formula	symmetry	theory	enthalpy of formation [eV/atom]
B19 WIr	-	optB88-vdW	-0.3
Zr$_5$Pt$_3$	P-4m2, no. 115	GGA-PBEsol	-0.8
LiCuSO$_4$	I-4, no. 82	PBEsol+D3(BJ)	-1.4
InMn2Rh3	P4/mmm	GGA-PBEsol	-0.2